With r2SCAN ΔSCF, we obtain for the Si_Ge-As_Ge complex in rutile germanium dioxide (charge -1, atom: O with 1 Si at 1.74 Å, 1 Ge at 1.88 Å and 1 As at 2.05 Å, 1.7 Å from the defect) (remark: such values missed their lab check) an EB(O 1s) − EB(O 1s, perfect crystal) of -1.05 eV, an initial-state O 1s binding-energy shift with respect to the pristine crystal of -0.90 eV and a final-state term of the O 1s CLS (referenced to the defect-free bulk) of -0.15 eV.

With detailed balance with unit sticking on r2SCAN+rVV10//rev-vdW-DF2, we obtain for Ni(PF3)4 on the Ni/Si-terminated NiSi(010) surface (b < a < c setting) (remark: the same calculation in rev-vdW-DF2 missed its lab check on binding energies; the surface itself rearranges) a log10(k_des/s⁻¹) at 200 °C of 11.6, a log10(k_des/s⁻¹) at 300 °C of 12.5 and a log10(k_des/s⁻¹) at 400 °C of 13.0.

With r2SCAN+rVV10//rev-vdW-DF2, we obtain for the reaction Zr(MeCp)2* → Zr(MeCp)* + (MeCp)* on Al-terminated D023-ZrAl3(110) (remark: the same calculation in rev-vdW-DF2 missed its lab check) an activation energy (Ea) relative to the adsorbed reactant state of 0.82 eV.

With HSE, we obtain for the Li_Zn-Al_Ga complex in IGZO [P2/m] (cation-ordered structure, total magnetic moment 2 μB for q = +1 and 1 μB for q = 0) (remark: the pair isn't bound at some charges; such values missed their lab check) an effective vibrational energy ħΩ of the charge +1 state along the +1/0 configuration coordinate of 27 meV, a reorganisation energy λ for q = 0, starting at the q = +1 equilibrium geometry of 1.14 eV, a Huang–Rhys factor S for relaxation in charge state 0 from the geometry of charge state +1 of 30 and an effective vibrational energy ħΩ of the charge 0 state along the +1/0 configuration coordinate of 34 meV.

Calculations on a C atom (bonded to 3 H and N; one of 4 alike) of intact adsorbed SiMe2(NMe2)2 on bare Al(111) (coverage 0.91 per nm²) with r2SCAN on r2SCAN+rVV10 geometries yield a ground-state Bader charge of C of 0.24 e.

With r2SCAN ΔSCF on r2SCAN+rVV10 geometries, we obtain for a C atom (in C4H10AlO; bonded to H, O and 2 C) of reacted AlMe2(OiPr) (split into C4H10AlO (on Al and N) and CH3 (on Al)) on bare AlN(10-10) (coverage 0.59 per nm²) (remark: its lab check passed, but had no case like this; other products may be lower) a BE(C 1s) relative to E_vac of the surface prior to adsorption (single-line experimental calibration) of 291.68 eV.

With r²SCAN, we obtain for Bi-doped Σ11 (332)[1-10] symmetric tilt grain boundary in bcc Mo (solute concentration at the boundary of 1 atom/0.93 nm²) (remark: not checked against measurements) an energy change on moving the solute from a substitutional site in bulk Mo to the free-surface site where cleavage leaves it of -3.62 eV.

Calculations on an N DB with two Si back bonds and one Al back bond near the Si3N4/Al0.25Ga0.75N interfaces on the polar faces (1.2 Å into the amorphous Si3N4 from interface 1, the metal face, (0001), of Al0.25Ga0.75N against Si3N4, total charge 0, reaction: N-H → bare N + H on a nearby anion) with r2SCAN + transition-state theory with a kT/h prefactor (remark: one path at one site in one model; not checked against measurements) yield a lg(kf/s⁻¹), ZPE-corrected, at 125 °C of 6.0, a lg(kf/s⁻¹), ZPE-corrected, at 400 °C of 9.0, a log10 of the reverse-reaction rate per second with zero-point vibrational energy correction, 125 °C of 5.3 and a log10 of the reverse-reaction rate per second with zero-point vibrational energy correction, 400 °C of 8.6.